SOGGA gives MnRhCoGa intermetallic in F-43m, cubic a volume per atom of 12.2 Å³/atom.

r2SCAN gives ordered NaSr$_{0.5}$Ca$_{0.5}$Sb in P-4m2, tetragonal (SL with (m, n) = (4, 4)) a volume per atom of 35.2 Å³/atom.

HSE06 gives GeHfO$_{3}$ in R3m, rhombohedral a volume per atom of 13.9 Å³/atom.

PBEsol gives hafnium titanium carbide (HfTiC) in R3m, rhombohedral (SL with (m, n) = (1, 1)) a volume per atom of 14.6 Å³/atom.

HSE06 predicts that chalcopyrite zinc silicon diarsenide has a volume per atom of 21.6 Å³/atom.

PET-OMat-S (machine-learned potential) predicts that Pb$_{3}$S$_{2}$Sn$_{3}$Te$_{4}$ in Pm, monoclinic has a volume per atom of 31.9 Å³/atom.

PBEsol predicts that lanthanum lutetium potassium fluoride (LaLuK$_{2}$F$_{8}$) in P4/mmm, tetragonal (SL with (m, n) = (1, 1)) has a volume per atom of 15.7 Å³/atom.

HSE12s gives NiPdAl in P4/nbm (2 + 2 superlattice) a volume per atom of 13.4 Å³/atom.

OFR2 gives Pd$_{3}$Al intermetallic in Pm-3m, cubic a volume per atom of 14.3 Å³/atom.

HSEsol predicts that ordered RbZnAs$_{0.5}$P$_{0.5}$ in P-6m2, hexagonal (SL with (m, n) = (1, 1)) has a volume per atom of 26.7 Å³/atom.

PBEsol gives MnCu4ZnInGa in P4mm (2 + 2 superlattice) a volume per atom of 13.4 Å³/atom.

PET-OMat-S (machine-learned potential) gives LaZrMn$_{4}$ intermetallic in F-43m, cubic (SL with (m, n) = (1, 1)) a volume per atom of 16.0 Å³/atom.